DFT results

Compound	Space group	Functional	Remark	Result	experiment
Rh3F4	P-3, No. 147	DFT-r2SCAN	the magnetic order is undecided	largest atomic moment 1.93 μB; magnetisation 0.08 T; size of the spin polarisation at Fermi level 9 %; lead of parallel spins over the best other order 0.0 meV per magnetic atom	-
Cu6ThO8	Fm-3m, No. 225	r2SCAN+U	-	largest atomic moment 0.62 μB; magnetisation 0.00 T; lead of parallel spins over the best other order -54 meV per magnetic atom	-
BaNb2Co2As4	Pmna	DFT-r2SCAN	the magnetic order is undecided	largest atomic moment 1.13 μB; magnetisation 0.00 T; size of the spin polarisation at Fermi level 0.00 %; lead of parallel spins over the best other order -1 meV per magnetic atom	-
InOsO4	Pnc2, No. 30	DFT-r2SCAN	-	largest atomic moment 1.18 μB; magnetisation 0.00 T; lead of parallel spins over the best other order -192 meV per magnetic atom	-
ZrTaNb4Mn9Sn5	I-4, No. 82	DFT-r2SCAN	-	largest atomic moment 3.56 μB; magnetisation 0.85 T; size of the spin polarisation at Fermi level 4 %; lead of parallel spins over the best other order 64 meV per magnetic atom	-
VMo2O5	P-1, No. 2	r2SCAN+U	-	largest atomic moment 1.63 μB; magnetisation 0.00 T; lead of parallel spins over the best other order -33 meV per magnetic atom	-
CuMoO3	R-3m, No. 166	r2SCAN+U+rVV10	-	largest atomic moment 0.40 μB; magnetisation 0.00 T; lead of parallel spins over the best other order -7 meV per magnetic atom	-
ordered MoOBr0.5Cl2.5	P2_1, No. 4	r2SCAN+U+rVV10	the magnetic order is undecided	largest atomic moment 0.40 μB; magnetisation 0.00 T; lead of parallel spins over the best other order 0.0 meV per magnetic atom	-
NiCo2SnO6	C2/m, No. 12	r2SCAN+U+rVV10	the magnetic order is undecided	largest atomic moment 1.66 μB; magnetisation 0.22 T; lead of parallel spins over the best other order 0.0 meV per magnetic atom	-
FeVO3	C2/m, No. 12	DFT-r2SCAN	-	largest atomic moment 3.53 μB; magnetisation 0.69 T; lead of parallel spins over the best other order -52 meV per magnetic atom	FeVO3 (phase not stated): saturation moment per atom 0.03 μB (4.2 K, at 11 kG, weak net moment, vibrating coil magnetometer)
Cu5GaO3S	I4/mmm	r2SCAN+rVV10	-	largest atomic moment 0.21 μB; magnetisation 0.00 T; size of the spin polarisation at Fermi level 0.00 %; lead of parallel spins over the best other order -7 meV per magnetic atom	-
tungsten dioxide	Pbcn, No. 60	r2SCAN+U	-	largest atomic moment 1.00 μB; magnetisation 0.67 T; lead of parallel spins over the best other order 5 meV per magnetic atom	-
Sr4CoFeGa2As2O6	P-4m2, No. 115	DFT-r2SCAN	-	largest atomic moment 3.01 μB; magnetisation 0.00 T; lead of parallel spins over the best other order -151.6 meV per magnetic atom	-
Mn2Pd	Immm, No. 71	DFT-r2SCAN	-	largest atomic moment 3.96 μB; magnetisation 0.00 T; size of the spin polarisation at Fermi level 0.00 %; lead of parallel spins over the best other order -284 meV per magnetic atom	-
Cr2Sn2S5	Pbcm, No. 57	r2SCAN+rVV10	-	largest atomic moment 2.73 μB; magnetisation 0.00 T; lead of parallel spins over the best other order -10 meV per magnetic atom	-
Ti4Mo2Fe7	R-3m, No. 166	DFT-r2SCAN	-	largest atomic moment 2.54 μB; magnetisation 0.72 T; size of the spin polarisation at Fermi level 18 %	-
chromium tantalate	I4_1md, No. 109	r2SCAN+U	-	largest atomic moment 2.44 μB; magnetisation 0.00 T; lead of parallel spins over the best other order -0.7 meV per magnetic atom	-
MnFeGa2Rh4O12	Pmm2, No. 25	r2SCAN+U	-	largest atomic moment 3.68 μB; magnetisation 0.05 T	-
Mn3Ru3Sn2	P-6m2, No. 187	DFT-r2SCAN	-	largest atomic moment 3.66 μB; magnetisation 0.00 T; size of the spin polarisation at Fermi level 0.00 %; lead of parallel spins over the best other order -75 meV per magnetic atom	-
Li6TiSi	Cmcm, No. 63	DFT-r2SCAN	-	largest atomic moment 1.00 μB; magnetisation 0.00 T; size of the spin polarisation at Fermi level 0.00 %; lead of parallel spins over the best other order -14 meV per magnetic atom	-
CaCoGe	P4/nmm, No. 129	DFT-r2SCAN	-	largest atomic moment 1.29 μB; magnetisation 0.00 T; size of the spin polarisation at Fermi level 0.00 %; lead of parallel spins over the best other order -53 meV per magnetic atom	-
Ni2FeO2(BO3)	Cmcm	r2SCAN+U	-	largest atomic moment 3.96 μB; magnetisation 0.00 T; lead of parallel spins over the best other order -68.9 meV per magnetic atom	-
Sr3MnAsF5	P4/nmm	r2SCAN+U	-	largest atomic moment 4.21 μB; magnetisation 0.00 T; lead of parallel spins over the best other order -350 meV per magnetic atom	-
LaCr3	I4/mmm, No. 139	DFT-r2SCAN	the magnetic order is undecided	largest atomic moment 3.16 μB; magnetisation 0.00 T; size of the spin polarisation at Fermi level 0.00 %	-
MgNi4S5	P-6m2	r2SCAN+rVV10	-	largest atomic moment 1.33 μB; magnetisation 0.00 T	-
CaMn2As2	P-3m1, No. 164	DFT-r2SCAN	-	largest atomic moment 4.05 μB; magnetisation 0.00 T; lead of parallel spins over the best other order -329 meV per magnetic atom	-
Y2Ti3B2	Cm	DFT-r2SCAN	-	largest atomic moment 0.98 μB; magnetisation 0.09 T; size of the spin polarisation at Fermi level 1 %	-
BiNi2AlO6	Pna2_1, No. 33	r2SCAN+U+rVV10	-	largest atomic moment 1.67 μB; magnetisation 0.00 T; lead of parallel spins over the best other order -30 meV per magnetic atom	-
FeIr2B	P-6m2	DFT-r2SCAN	-	largest atomic moment 3.19 μB; magnetisation 0.80 T; size of the spin polarisation at Fermi level 16 %; lead of parallel spins over the best other order 44 meV per magnetic atom	-
NaFe2O5	Cmcm, No. 63	DFT-r2SCAN	-	largest atomic moment 2.15 μB; magnetisation 0.00 T; lead of parallel spins over the best other order -56 meV per magnetic atom	-
Ti15MnC8	R3m, No. 160	DFT-PBEsol	the magnetic order is undecided	largest atomic moment 1.30 μB; magnetisation 0.07 T; size of the spin polarisation at Fermi level 38 %; lead of parallel spins over the best other order 0.0 meV per magnetic atom	-
ZrVZn	P-4m2, No. 115	DFT-r2SCAN	-	largest atomic moment 0.99 μB; magnetisation 0.00 T; size of the spin polarisation at Fermi level 0.00 %	-